| crystal | symmetry | functional | result | lab value |
|---|---|---|---|---|
| As4Cs2O7 | #5 | hybrid DFT (HSE06) | theoretical lowest direct bandgap 4.83 eV | - |
| Li3NbS4 | I-42m | hybrid DFT (HSE06) | theoretical lowest direct bandgap 3.63 eV; density 2.31 g/cc; energy above the convex hull of competing phases 29 meV/atom | Li3NbS4 (rock salt): density = 2.92 g/cm³ (powder, mechanochemically prepared, may contain amorphous phase, gas pycnometry) |
| Cl4HgLiRb | #82 | HSEsol | theoretical lowest direct bandgap 4.58 eV; density 3.44 g/cc; energy above the convex hull of competing phases 25 meV/atom | - |
| H2Mg | #194 | hybrid DFT (HSE06) | theoretical lowest direct bandgap 4.46 eV | - |